{"compound": "trigonal Ca₂MgO₃", "space_group": "#164", "method": "r²SCAN", "lattice constant a [Å]": 3.257, "lattice constant c [Å]": 8.000, "density [g/cm³]": 3.445, "mean distance to the nearest neighbour [Å]": 2.284}
{"compound": "cubic Mn₂FeGe", "space_group": "#216", "method": "r²SCAN", "lattice constant a [Å]": 5.866, "density [g/cm³]": 7.843, "mean distance to the nearest neighbour [Å]": 2.540}
{"compound": "Hf2MnRh", "space_group": "P4/mmm", "system": "+0.8% uniaxial strain along [110]", "method": "r²SCAN", "lattice constant a [Å]": 3.199, "lattice constant c [Å]": 6.382, "density [g/cm³]": 13.09, "mean distance to the nearest neighbour [Å]": 2.736, "shortest distance from Mn to its first shell of neighbours [Å]": 2.714, "longest distance from Mn to its first shell of neighbours [Å]": 2.736}
{"compound": "trigonal Ba₂ZnF₆", "space_group": "#164", "method": "r²SCAN", "lattice constant a [Å]": 5.788, "lattice constant c [Å]": 4.498, "density [g/cm³]": 5.779, "mean distance to the nearest neighbour [Å]": 2.188, "shortest distance from Ba to its first shell of neighbours [Å]": 2.756, "longest distance from Ba to its first shell of neighbours [Å]": 2.898}